Calculated properties

* ε-Bi2O3 (space group Pccn): r2SCAN ΔHf -1.3 eV per atom; vs lab value: Bi2O3 (P21/c): formation enthalpy = -573.9 kJ/mol
* IrO6RbTa (space group Imm2, orthorhombic): r2SCAN ΔHf -1.9 eV per atom